Calculations on trigonal AlGaN$_2$ [P3m1] (17% unlike-species pairs, P3m1 ordering) with PBE+D3 yield a calculated bandgap energy of 2.4 eV.
Calculations on LaCrO2S [P4/mmm, #123] (in the LaTiO2S lattice) with PBEsol yield a net magnetic moment μ of 0.6 μB per atom.
Calculations on monoclinic Si$_4$TaTi$_2$Zr [Pm] with MACE-MPA-0 (machine-learned potential) (remark: without LO-TO splitting) yield a maximum zone-center phonon frequency (no LO-TO splitting) of 401 cm⁻¹.
With LDA, we obtain for WMoSe6 [P4/mmm] an atomic volume of 29 Å3/atom.
In experiments on Na (Im-3m), the shear modulus is 2.53 GPa, the Young's modulus is 6.8 GPa (bcc, 298 K), the C11 is 7.3 GPa (cubic, single crystal, 298 K, adiabatic) and the C12 is 6.2 GPa (single crystal, 298 K, adiabatic). Calculations on body-centered cubic Na with PBEsol yield a DOS near E$_F$ (about ±0.2 eV) of 0.452 states/eV per atom, a mean Fermi velocity ⟨v$_F$⟩ of 10.89 10⁵ m/s, a VRH shear modulus G of 2.84 GPa, a Young's modulus (Voigt–Reuss–Hill average) of 7.60 GPa, a C$_{11}$ of 8.77 GPa and a C$_{12}$ of 7.35 GPa.
Calculations on tetragonal F$_4$KSc [I$\bar{4}$m2] with PET-MAD-S 1.6 (machine-learned potential) (remark: without LO-TO splitting) yield a maximum zone-center phonon frequency (no LO-TO splitting) of 581 cm⁻¹.
With PBE, we obtain for tetragonal Au$_3$Co$_2$Fe$_2$ [I4mm] an enthalpy of formation of 0.1 eV atom⁻¹.
Calculations on RuCo5Ni [Cm] with PBE yield a smallest first-neighbour distance of nickel of 2.480 Å and a distance from nickel to the furthest atom in its first coordination sphere of 2.546 Å.
Calculations on orthorhombic MoSi$_4$Ti$_2$V [Pmm2] (-3% isotropic strain within the (010) plane) with PET-OMAD-S (machine-learned potential) yield a strain energy per atom of 22.03 meV per atom and an average in-plane stress (σ$_{xx}$ + σ$_{yy}$)/2 (tensile > 0) of -9.129 GPa.
With PBE, we obtain for WReS2Te2 [Pm] a calculated bandgap energy of 0.0 eV.
Calculations on monoclinic AlGa$_5$P$_6$ [Cm] with r2SCAN yield a calculated bandgap energy of 1.8 eV.
With PET-OMat-S (machine-learned potential), we obtain for Ta2NbMoCo8 [P3m1] (-0.8% uniaxial strain along [0001]) an atomic volume of 12 Å3/atom.
With PET-OMat-S (machine-learned potential), we obtain for cubic CGe$_7$Sn$_8$ [F$\bar{4}$3m] a bulk modulus B of 49 GPa.
Calculations on rhombohedral Al$_2$LaO$_6$Y [R32] (+2.4% isotropic strain within the (0001) plane) with MACE-MPA-0 (machine-learned potential) yield a strain energy per atom of 16.69 meV per atom and an average in-plane stress (σ$_{xx}$ + σ$_{yy}$)/2 (tensile > 0) of 10.01 GPa.
Calculations on hexagonal S$_4$WZr [P$\bar{6}$m2] with rev-vdW-DF2 yield an atomic volume of 20 Å3/atom.
Calculations on tetragonal HfO$_6$Pb$_2$Zr [P4/mmm] with mBJ (remark: doubtful) yield an electron band mass of 0.35 m0.